First-principles data

- NiB4 in R-3m, no. 166, (0001) in-plane biaxial strain of +1.6%: GGA-PBEsol density of states within about 0.2 eV of the Fermi energy 0.182 states/eV per atom, energy difference ΔE with respect to the unstrained lattice 4.324 meV per atom, average in-plane stress (tensile positive) 6.465 GPa
- AgNCO in Cm, no. 8: revTPSS direction-averaged hole mass mh (harmonic mean) 1.583 m_e